First-principles data

At the LC-ωPBE-D3(BJ)/SMD//B3LYP-D4 level, the aqueous cleavage of the Ga-O bond of Ga(OH)2(H2O)-OSi(OH)3 (a cluster model of a silicate of Ga) by water (+3 explicit H2O, pure H2O, hydrolysis) (remark: this method missed its lab check; no saddle was found, so a constrained structure stands in for it; includes the metal's uptake of water; the metal may hold too few waters; forms with a further bridge, which can be much lower, were left out) shows a Gibbs energy of the transition state relative to the separated reactants (Ga-O breaks, 25 °C) of 16.8 kJ/mol. According to ωB97M-V/C-PCM//B3LYP-D4, the aqueous oxidation of the Si-Si bond of SiH2(SiH3)-SiH3 (a cluster model of silicon) by H2O2 with H3O⁺ (3 extra waters included explicitly, relative to the preassociated etchant at 1 M, single-step oxidation path) (remark: this method missed its lab check; probably too high, as this functional overestimates saddles with a long O-O bond) has a Gibbs energy of the transition state relative to the separated reactants (2 Si-O bonds form, Si-Si breaks, O-O breaks and 2 H transfers, 25 °C) of 135.4 kJ/mol.